Simulation summary

Calculations on SiBr₂CH₃ surface species on an MoSi₂(112) slab (tetragonal, Si-terminated) with rev-vdW-DF2 (remark: some starts fell apart, so it may be short-lived) yield a shortest bond from adsorbate Si to surface Si of 2.34 Å, a C-H bond length within the adsorbate of 1.10 Å, a C-Si bond length within the adsorbate of 1.87 Å and a Si-Br bond length within the adsorbate of 2.26 Å.
With rev-vdW-DF2, we obtain for SiCl₂ adsorbed on silicon-terminated C54-TiSi₂(111) after deposition of 17.6 at./nm² of silicon (surface cell area 1.36 nm²) (remark: the surface itself rearranges; the layer rearranges into a lower form than its reference; the layer has a lower arrangement that the search missed; the search may have missed a lower arrangement of the layer) a shortest bond from adsorbate Si to surface Si of 2.39 Å and a Cl-Si bond length within the adsorbate of 2.09 Å.
Calculations on SiH₂Cl on the Ni/Si-terminated NiSi(111) surface at an initial Si adatom coverage of 2.6 nm⁻² (surface cell area 1.16 nm²) with rev-vdW-DF2 yield a shortest bond from adsorbate Si to surface Si of 2.35 Å, a Si-H bond length within the adsorbate of 1.49 Å and a Si-Cl bond length within the adsorbate of 2.08 Å.